Al_Ga with added H near the a-Al2O3/a-InGa3Zn2O8 interface, 2.1 Å into the amorphous InGa3Zn2O8 from interface 1 by DFT-HSE06 (remark: one site in one model; shallow levels aren't counted) => stable charge q between the valence and conduction band edges of a-InGa3Zn2O8 1 e
W on Ga's site near the interface of amorphous HfO2 on amorphous InGa3Zn2O8, 5.8 Å into the amorphous InGa3Zn2O8 from interface 1 by DFT-r2SCAN (remark: one site in one model; shallow levels aren't counted; includes a wider rearrangement of the stack) => stable charge q between the valence and conduction band edges of a-InGa3Zn2O8 3 e